- NiAl (Pm-3m), step along [011] on the Al-ended (100) surface, unreconstructed, one layer high, from the vicinal (6 -1 1) surface with terraces 12.2 Å wide, second lowest-energy edge termination in PBEsol at midway chemical potentials, whose least coordinated atom is Al with 6 neighbours, stoichiometric, for the Ni atom with 10 neighbours within 2.98 Å: DFT-PBEsol displacement u⊥ from the bulk lattice site (normal to the vicinal plane, positive outwards) -0.01 Å, mean signed deviation of bond lengths from their bulk values -1.9 %, centre of the occupied d band (εd − EF) -2.55 eV